DFT results

compound & space group & case & method & remark & result \\
\hline
CaMn2O4 & Pbcm & at 600 K & r2SCAN+U & - & lattice thermal conductivity within one 100 nm grain (a) 2.3 W/(m K); lattice thermal conductivity within one 100 nm grain (b) 2.5 W/(m K); lattice thermal conductivity within one 100 nm grain (c) 3.5 W/(m K) \\
CaWON2 & P1 & - & r2SCAN with spin–orbit coupling & The undoped crystal's own electrons and holes change the coefficient by 10 μV/K or more up to 10¹⁸ per cm³ at 900 K, and the second set's often at heavier doping and lower temperature too. Those values hang on the gap, and on giving electrons and holes the same relaxation time. r2SCAN usually makes a gap too narrow. HSE06 gives these bands a gap of 1.62 eV & undoped carriers of each sign (600 K) 6.3e+15 per cm³; undoped carriers of each sign (900 K) 3.7e+17 per cm³ \\
ordered Hg$_{0.2}$Cd$_{0.8}$Te & R3m & holes & r2SCAN with spin–orbit coupling & The undoped crystal's own electrons and holes change the coefficient by 10 μV/K or more up to 10¹⁸ per cm³ at 600 K and up to 10¹⁹ at 900 K, and the second set's often at heavier doping and lower temperature too. Those values, of which some even have their sign reversed, hang on the gap, and on giving electrons and holes the same relaxation time. r2SCAN usually makes a gap too narrow. HSE06 gives these bands a gap of 0.75 eV & Seebeck coefficient at 900 K (doping 1e+18 per cm³) -107 μV/K; Seebeck coefficient at 900 K (doping 1e+19 per cm³) 318 μV/K; Seebeck coefficient at 900 K (doping 1e+20 per cm³) 194 μV/K; Seebeck coefficient at 900 K (doping 1e+21 per cm³) 81 μV/K \\
orthorhombic C2H8B2F6LiNO & Cmcm & - & r2SCAN and r2SCAN+rVV10 & - & electronic permittivity 1.96; ionic permittivity 1.30; refractive index 1.40; birefringence 0.008; reflectance below the gap 0.028; electronic polarisability 11.0 Å³ per formula unit \\
Ba$_3$Se$_4$I$_2$ & C2/c & at a temperature of 300 K & r2SCAN+rVV10 & - & median free path (heat carriers) 19 nm; median speed (heat carriers) 1.4 km/s; median lifetime (heat carriers) 11 ps \\
cubic PdSe$_2$ & - & - & r2SCAN & - & rms displacement along one axis at 0 K (Pd) 0.041 Å; rms displacement along one axis at 0 K (Se) 0.043 Å \\
Fe$_2$TiO$_5$ & C2/c & at a temperature of 600 K & r2SCAN+U & - & lattice thermal conductivity 3.0 W/(m K); isotopically pure lattice thermal conductivity 3.0 W/(m K); lattice thermal conductivity in 100 nm grains 2.7 W/(m K); lattice thermal diffusivity 0.82 mm²/s; isochoric heat capacity 3.66 MJ/(m³ K); heat capacity weighted anharmonic linewidth percent of frequency 7.5 \\
K$_3$Cu$_2$O$_4$ & Cmcm & - & r2SCAN & - & mean on site force constant (K) 50 N/m; mean on site force constant (Cu) 324 N/m; mean on site force constant (O) 171 N/m \\
Li3(N2H4)(BH4)3 & P21 & - & r2SCAN & signs depend on the cell's orientation & second-harmonic coefficient (d16) -0.12 pm/V; second-harmonic coefficient (d23) -0.10 pm/V; second-harmonic coefficient (d14) 0.08 pm/V; second-harmonic coefficient (d22) 0.04 pm/V \\
K$_3$VO$_2$(SO$_4$)$_2$ & P2$_1$ & - & r2SCAN & signs depend on the cell's orientation & Pockels coefficient (r12) -0.10 pm/V; Pockels coefficient (r61) -0.01 pm/V \\
SrNH & Pnma & - & r2SCAN & - & vibrational free energy (50 K) 118 meV/atom; vibrational free energy (100 K) 116 meV/atom; vibrational free energy (200 K) 104 meV/atom; vibrational free energy (298 K) 85 meV/atom; vibrational free energy (600 K) -8 meV/atom; vibrational free energy (1000 K) -181 meV/atom \\
BaCu$_2$SnS$_4$ & P3$_1$21 & - & r2SCAN with spin–orbit coupling & The undoped crystal's own electrons and holes change the coefficient by 10 μV/K or more up to 10¹⁹ per cm³ at 900 K, and the second set's often at heavier doping and lower temperature too. Those values, of which some even have their sign reversed, hang on the gap, and on giving electrons and holes the same relaxation time. r2SCAN usually makes a gap too narrow. HSE06 gives these bands a gap of 1.60 eV & undoped carriers of each sign (600 K) 2e+16 per cm³; undoped carriers of each sign (900 K) 5.2e+17 per cm³ \\
B$_2$CS & I-42d & at a temperature of 300 K & r2SCAN & - & cubic forces at classical thermal displacements percent of harmonic 9; four phonon percent of heat carrying phonons scattering 1; tunnelling percent of conductivity 0.00 \\
marcasite-type RuTe$_2$ & - & - & r2SCAN & - & band gap's slope at 300 K (by thermal expansion) -0.14 meV/K; band gap's zero point shift (by thermal expansion) -14 meV; band gap's shift at 300 K (by thermal expansion) -46 meV \\
Ca$_2$BiCrO$_6$ & P2$_1$/m & - & r2SCAN+U & - & mean on site force constant (Ca) 130 N/m; mean on site force constant (Bi) 498 N/m; mean on site force constant (Cr) 262 N/m; mean on site force constant (O) 168 N/m \\
PdBr2 & C2/c & electrons & HSE06 with spin–orbit coupling & - & Seebeck coefficient at 900 K (doping 1e+18 per cm³) -707 μV/K; Seebeck coefficient at 900 K (doping 1e+19 per cm³) -509 μV/K; Seebeck coefficient at 900 K (doping 1e+20 per cm³) -315 μV/K; Seebeck coefficient at 900 K (doping 1e+21 per cm³) -146 μV/K \\
SbSeS5 & P1 & - & r2SCAN and r2SCAN+rVV10 & signs depend on the cell's orientation & Pockels coefficient (r22) -8.03 pm/V; Pockels coefficient (r33) -5.42 pm/V; Pockels coefficient (r31) 4.85 pm/V; Pockels coefficient (r43) -4.61 pm/V; Pockels coefficient (r23) -4.07 pm/V; Pockels coefficient (r42) -3.72 pm/V \\
Ru2As3P & Pm & - & r2SCAN & signs depend on the cell's orientation & second-harmonic coefficient (d11) -73.0 pm/V; second-harmonic coefficient (d33) 44.3 pm/V; second-harmonic coefficient (d32) 37.4 pm/V; second-harmonic coefficient (d13) -16.1 pm/V; second-harmonic coefficient (d12) -13.3 pm/V; second-harmonic coefficient (d31) 9.88 pm/V \\
NbOBr$_3$ & P-42$_1$m & at a temperature of 300 K & r2SCAN+rVV10 & - & frequency below which heat is carried (50%) 222 cm-1; frequency below which heat is carried (90%) 788 cm-1 \\
Sr2MgGe2O7 & P-421m & - & r2SCAN & - & vibrational free energy (50 K) 66 meV/atom; vibrational free energy (100 K) 64 meV/atom; vibrational free energy (200 K) 53 meV/atom; vibrational free energy (298 K) 34 meV/atom; vibrational free energy (600 K) -59 meV/atom; vibrational free energy (1000 K) -238 meV/atom \\
BaBiO(BO$_3$) & Pnma & at a temperature of 600 K & r2SCAN & - & frequency below which heat is carried in 100 nm grains (50%) 47 cm-1; frequency below which heat is carried in 100 nm grains (90%) 216 cm-1 \\
CdIn2Se4 & I-42m & electrons & r2SCAN with spin–orbit coupling & - & highest power factor over relaxation time (300 K) 1.4 ×10¹⁰ W/(m K² s); highest power factor over relaxation time (600 K) 4.0 ×10¹⁰ W/(m K² s); highest power factor over relaxation time (900 K) 7.2 ×10¹⁰ W/(m K² s) \\
CaAl2Se2S2 & Cccm & at 600 K & r2SCAN & - & cubic forces at classical thermal displacements percent of harmonic 23; four phonon percent of heat carrying phonons scattering 22; tunnelling percent of conductivity 24 \\
ordered Cd$_{0.25}$Zn$_{0.75}$Te & P-43m & - & r2SCAN & - & band gap's slope at 300 K -0.38 meV/K; band gap's zero point shift -52 meV; band gap's shift at 300 K -138 meV; band gap's change from 0 to 300 K -86 meV; mean electronic permittivity 7.80 \\